First-principles data

Q: What does PET-MAD-S 1.6 (machine-learned potential) give for a (100)-oriented Cu2Si2Th surface (#139) (4.1 Å thick)?
A: The surface energy σ is 1.7 J m-2.

Task: estimate the AM05 result for a (100)-oriented C11b PdTi2 surface (7.7 Å thick) (remark: doubtful: it includes the strain energy of another functional's geometry).
Answer: surface energy σ 2.5 J m-2

Task: estimate the PBE+U result for a sheet of vanadium(III) oxychloride (VOCl) (#59) (2-layer).
Answer: highest spin magnetic moment among all atomic sites 1.860 μ_B

Q: What does RPBE give for a (110)-oriented CuFe surface (#123) (5.2 Å thick)?
A: The density of states within about 0.2 eV of the Fermi energy is 1.007 states/eV per atom, the DOS spin polarization near E_F is -67.03 % and the highest spin magnetic moment among all atomic sites is 2.862 μ_B.

Q: What does MACE-MPA-0 (machine-learned potential) give for GeLaO7SiY (#1)?
A: The average volume per atom is 15 Å³ per atom.

Task: estimate the DFT-r2SCAN result for the (100) surface of HfNiSi2 (Pmn21) (7.7 Å film).
Answer: WF 4.2 eV

Task: estimate the HSE06@PBE result for Ge2Si (#156).
Answer: calculated smallest direct gap 1.356 eV

Q: What does DFT-PBEsol give for a (010)-oriented HfN2TiZr2 surface (#38) (15.2 Å thick)?
A: The density of states within about 0.2 eV of the Fermi energy is 0.750 states/eV per atom.

Task: estimate the DFT-PBEsol result for Sc on the Cr site (ScCr) in cuprous chromite (CuCrO2) (#12) (substituted fraction x = 1/8).
Answer: lattice parameter a 5.030 Å, unit-cell edge length b 2.981 Å, c 5.962 Å, average nearest-neighbor distance at the 6-coordinate dopant site 2.083 Å and per-atom volume change ΔV/V_0 2.483 %

Task: estimate the PET-OMat-S (machine-learned potential) result for NiRuSi4 (#12).
Answer: average volume per atom 14 Å³ per atom

Q: What does DFT (LDA) give for AlBN2 (Pmc21)?
A: The calculated smallest direct gap is 4.726 eV.

Q: What does DFT-PBE give for a (010)-oriented GePt2Si surface (#26) (6.1 Å thick)?
A: The surface energy σ is 1.6 J m-2.

Task: estimate the DFT-PBE result for Li on the Ag site (LiAg) in AgAl2Cu (#99) (substituted fraction x = 1/8) (remark: doubtful: it includes the strain energy of another functional's geometry).
Answer: ΔE_sub -0.6 eV

Q: What does PET-OMat-S+D3(BJ) (machine-learned potential) give for HfS2Se2Sn (#6)?
A: The heat of formation is -0.9 eV atom⁻¹.

Task: estimate the PET-MAD-S 1.6 (machine-learned potential) result for HfZrO4 (Pmmn).
Answer: average volume per atom 11 Å³ per atom

Q: What does HSE06@PBE give for a (100)-oriented ferroelectric orthorhombic zirconia surface (7.9 Å thick)?
A: The VBM depth below vacuum is 8.5 eV.